Simulation summary

When a vacancy of Hf next to interstitial H in monoclinic HfO2 (space group P21/c) (net spin 0 μB at charge +1 and 1 μB at charge 0, in a metastable form at charge 0) is calculated with HSE06 + one-dimensional multiphonon theory (remark: a lower electronic state was found; the carrier changes its orbital on the way; one vibration describes it poorly; the host also self-traps holes; such values missed their lab check badly, and real capture can be far faster), the direct multiphonon hole capture cross-section at room temperature, charge state 0 is 2.4e-15 cm², the direct multiphonon hole capture cross-section at 150 K, charge state 0 is 4.3e-16 cm², the C<sub>p</sub> (300 K, direct multiphonon capture, defect charge q = 0 before capture) is 1.6e-08 cm³/s and the E<sub>a</sub>(σ<sub>p</sub>) near 300 K, q = 0 before capture is 0.06 eV.
When N on O's site next to a vacancy of Ga in β-Ga2O3 (space group C2/m) (on the Ga site with 4 O neighbours at a mean 1.84 Å and the O site with 3 Ga neighbours at a mean 1.87 Å, net spin 0 μB at charge +2 and 1 μB at charge +1) is calculated with r2SCAN + one-dimensional multiphonon theory with HSE06 coupling (remark: one charge is never the lowest (negative U); the same atoms are lower as another defect; it has rearranged away from the named sites; from an extrapolated curve; such values missed their lab check badly, and real capture can be far faster), the σ<sub>n</sub>(T = 300 K) for direct multiphonon capture of an electron at a defect of charge +2 is 1.6e-14 cm².
We ran DD-r2SCAN + one-dimensional multiphonon theory with HSE06 coupling on As on Si's site next to As on Si's site in diamond cubic Si (space group Fd-3m) (net spin 0 μB at charge +2 and 1 μB at charge +1) (remark: the pair isn't bound at some charges; other routes probably dominate; such values missed their lab check badly, and real capture can be far faster) and found that its direct multiphonon hole capture cross-section at room temperature, charge state +1 is 4.1e-23 cm².
When La on Al's site next to a vacancy of O in alpha-Al2O3 (space group R-3c) (net spin 0 μB at charge 0 and 1 μB at charge -1) is calculated with HSE06 + one-dimensional multiphonon theory (remark: such values missed their lab check badly, and real capture can be far faster), the σ<sub>n</sub>(T = 300 K) for direct multiphonon capture of an electron at a defect of charge 0 is 7.7e-17 cm², the σ<sub>n</sub>(T = 150 K) for direct multiphonon capture of an electron at a defect of charge 0 is 1.2e-16 cm², the σ<sub>n</sub>(T = 450 K) for direct multiphonon capture of an electron at a defect of charge 0 is 5.7e-17 cm², the C<sub>n</sub> (300 K, direct multiphonon capture, defect charge q = 0 before capture) is 1.5e-09 cm³/s and the activation energy of the electron capture cross-section near 300 K, charge state 0 is -0.02 eV.
We ran HSE06 + one-dimensional multiphonon theory on a P-site vacancy in gallium monophosphide (GaP) (total spin moment of 0 μB in the -1 charge state and 1 μB in the -2 charge state) (remark: one charge is never the lowest (negative U); such values missed their lab check badly, and real capture can be far faster) and found that its σ<sub>n</sub>(T = 300 K) for direct multiphonon capture of an electron at a defect of charge -1 is 2.4e-17 cm², its σ<sub>n</sub>(T = 150 K) for direct multiphonon capture of an electron at a defect of charge -1 is 9.1e-18 cm², its σ<sub>n</sub>(T = 450 K) for direct multiphonon capture of an electron at a defect of charge -1 is 3.4e-17 cm², its C<sub>n</sub> (300 K, direct multiphonon capture, defect charge q = -1 before capture) is 4.5e-10 cm³/s and its activation energy of the electron capture cross-section near 300 K, charge state -1 is 0.03 eV.
When Be on Si's site in 3C-SiC (space group F-43m) (net spin 2 μB at charge 0 and 1 μB at charge -1) is calculated with r2SCAN + one-dimensional multiphonon theory with HSE06 coupling (remark: the spin is unsure; the carrier changes its orbital on the way; from an extrapolated curve; near or past the s-wave limit, so it only shows fast capture; such values missed their lab check badly, and real capture can be far faster), the direct multiphonon hole capture cross-section at room temperature, charge state -1 is 3.4e-13 cm².